First-principles data

Co₄FeGa₂V [R3̄m]; DFT-r2SCAN (remark: the magnetic order is undecided); largest local moment 3.08 μB; μ_0M_s 0.00 T; absolute DOS spin polarization at E_F 0.00 %; energy of the lowest non-ferromagnetic order relative to the ferromagnetic state -1 meV per magnetic atom
Fe₅Pd₇ [C2/m]; DFT-r2SCAN; largest local moment 3.42 μB; μ_0M_s 1.23 T; absolute DOS spin polarization at E_F 61 %; energy of the lowest non-ferromagnetic order relative to the ferromagnetic state 29 meV per magnetic atom
Ga₇La₈O₂₄V [P1̄]; DFT-HSE06; largest local moment 1.50 μB; μ_0M_s 0.05 T; energy of the lowest non-ferromagnetic order relative to the ferromagnetic state 0.0 meV per magnetic atom
Nd₆RhTe₅ [C2/m]; DFT-r2SCAN (remark: 4f moments left out; the magnetic order is undecided); largest local moment 0.10 μB; μ_0M_s 0.03 T; absolute DOS spin polarization at E_F 63 %; energy of the lowest non-ferromagnetic order relative to the ferromagnetic state 2 meV per magnetic atom
Mo₂O₃ [R3̄c]; r2SCANh; largest local moment 0.95 μB; μ_0M_s 0.00 T
CoIr₂Te₆ [C2/m]; DFT-r2SCAN (remark: the magnetic order is undecided); largest local moment 0.90 μB; μ_0M_s 0.03 T; absolute DOS spin polarization at E_F 13 %; energy of the lowest non-ferromagnetic order relative to the ferromagnetic state 1 meV per magnetic atom
ErMnO3 [Pnma]; r2SCAN+U (remark: 4f moments left out); largest local moment 3.34 μB; μ_0M_s 0.84 T; energy of the lowest non-ferromagnetic order relative to the ferromagnetic state 4 meV per magnetic atom
Nb2Fe3Ga [P63/mmc]; DFT-r2SCAN; largest local moment 2.41 μB; μ_0M_s 0.00 T; absolute DOS spin polarization at E_F 0.00 %; energy of the lowest non-ferromagnetic order relative to the ferromagnetic state -34 meV per magnetic atom